Simulation summary

ZrCoNiZn [F222] was studied in DFT-PBEsol (remark: doubtful: it relaxed to a cell whose proportions differ from the given one's by over 8%), where its E_form equals -0.34 eV/atom. CaSc2FeO6 [R-3] was studied in LAK (remark: doubtful: it includes the strain energy of another functional's geometry), where its E_form equals -2.90 eV/atom. Within DFT (LDA), Li8WSe3O16 [P2] is found to have an E_form of -1.82 eV/atom. CaOsPtSi2 [I-4m2] was studied in hybrid DFT (HSE06) (remark: doubtful: it includes the strain energy of another functional's geometry), where its E_form equals -0.86 eV/atom. Within MACE-MPA-0 (machine-learned potential), TiIr4Cu [F-43m] is found to have an E_form of 0.00 eV/atom. Within rev-vdW-DF2, Bi3SbSe2Te4 [Pm] is found to have an E_form of -0.27 eV/atom. Within WC, Cd4HgS4Te [Imm2] is found to have an E_form of -0.50 eV/atom. Within PET-OMat-S (machine-learned potential), Co2Sb3 [R-3c] is found to have an E_form of -0.11 eV/atom. SnCl2 [Fm-3m] was studied in LAK (remark: doubtful: it includes the strain energy of another functional's geometry), where its E_form equals -1.18 eV/atom. Measurements on SnCl2 (Pnma) find a formation enthalpy of -325 kJ/mol (298 K). Within PET-OMat-S (machine-learned potential), CaMgAg4Si2S8 [Amm2] is found to have an E_form of -0.72 eV/atom. Within LAK, BaCaPH [P63mc] is found to have an E_form of -1.04 eV/atom. Within hybrid DFT (HSE06), GaAsAl4N2P4 [Cm] is found to have an E_form of -0.52 eV/atom. BaYSe2Cl [P4/mmm] was studied in DFT (LDA), where its E_form equals -2.05 eV/atom. ZnS [Cmcm] was studied in RPA@r2SCAN, where its E_form equals -0.73 eV/atom. As measured, ZnS (sphalerite, F-43m) has a formation enthalpy of -206 kJ/mol (298 K). Within LAK, HfZrNbSe6 [P3m1] (remark: doubtful: it includes the strain energy of another functional's geometry) is found to have an E_form of -0.74 eV/atom. Within N12, MgNi8 [I4/mmm] (spins ferromagnetic) (remark: doubtful: it includes the strain energy of another functional's geometry) is found to have an E_form of -0.03 eV/atom. Within MS-PBEl, HfNbSe2Te2 [Cm] (remark: doubtful: it includes the strain energy of another functional's geometry) is found to have an E_form of -0.80 eV/atom. Within DFT (r2SCAN), ReRuFeAl [F-43m] (remark: doubtful) is found to have an E_form of -0.10 eV/atom. KCaBi [P4/nmm] was studied in optB88-vdW, where its E_form equals -0.78 eV/atom. Cs2ZnSi [Cmcm] was studied in DFT (r2SCAN), where its E_form equals -0.09 eV/atom. Y2Pt2In [Immm] was studied in DFT-PBEsol, where its E_form equals -1.03 eV/atom. Within hybrid DFT (HSE06), Mg3ZnSTeSe2 [Amm2] is found to have an E_form of -1.14 eV/atom. LiZrPdAl [P-43m] was studied in PET-OMat-S (machine-learned potential), where its E_form equals -0.51 eV/atom. Within hybrid DFT (HSE06), MgNbPt2 [P4/mmm] (remark: doubtful: it includes the strain energy of another functional's geometry) is found to have an E_form of -0.88 eV/atom.